First-principles data

a-HfO₂ with an OH site density of 6.7 sites/nm², reaction O-H* + Hf(OiPr)4 → O-Hf(OiPr)3* + iPrOH (Hf(OiPr)4 = tetraisopropoxohafnium) at a full inhibitor layer of bis(dimethylamino)dimethylsilane (bound by SiMe2(NMe2)2 + H* → SiC4H12N* + C2H7N; 1.7 per nm²), less one molecule per cell,, 1.19 nm² cell by rev-vdW-DF2//r2SCAN+rVV10 (remark: not checked against measurements; crowded by its periodic images; one patch of a glass that a learned potential made) → reaction barrier from the adsorbed state 0.33 eV
methylated amorphous SiO2 (a model of SiOCH), with 2.8 Si-CH3 and 1.4 OH per nm², carrying the product of O-H* + Ru(dmpd)2 → O-Ru(dmpd)* + Hdmpd, reaction Ru(dmpd)* + H2 → RuH(dmpd)* + H* (with that H on an atom that held the fragment), 1.45 nm² cell by rev-vdW-DF2//r2SCAN+rVV10 (remark: not checked against measurements; one patch of a glass that a learned potential made; the precursor's own reaction is doubtful; the slab may have a lower form) → reaction barrier from the adsorbed state 1.01 eV, ΔE_TS (vs. separated reactants) 0.57 eV, reaction energy from the separated reactants to the adsorbed products 0.51 eV
bare TiN(100) slab, reaction CH3S* + H2 → MeSH + H* at a full inhibitor layer of methanethiol (bound by MeSH → CH3S* + ½ H2; 6.2 per nm²), 1.78 nm² cell by r2SCAN+rVV10 (remark: this method missed its lab check on layers' densities and losses) → reaction barrier from the adsorbed state 0.97 eV, ΔE_TS (vs. separated reactants) 0.83 eV, reaction energy from the separated reactants to the adsorbed products 0.54 eV, energy of the separated products relative to the separated reactants 1.50 eV, product desorption energy 0.96 eV
2×1-reconstructed Si(100) with both atoms of each dimer terminated by one H apiece, reaction C4H10O3P* + H2O → BuPO3H2 + OH* at a full inhibitor layer of butylphosphonic acid (bound by BuPO3H2 + H* → PC4H10O3* + H2; 5.1 per nm²), 1.18 nm² cell by HSE06-D3(BJ)//r2SCAN+rVV10 (remark: r2SCAN+rVV10 missed its lab check on layers' densities and losses) → reaction barrier from the adsorbed state 1.09 eV, ΔE_TS (vs. separated reactants) 0.77 eV, reaction energy from the separated reactants to the adsorbed products -0.53 eV, energy of the separated products relative to the separated reactants 0.78 eV, product desorption energy 1.30 eV